DFT results

vdW-DF-cx run on VHg (space group Pm-3m, #221) (remark: not the ground state; doubtful: it includes the strain energy of another functional's geometry) finished: energy difference ΔE with respect to the P21/m phase = 171.6 meV per atom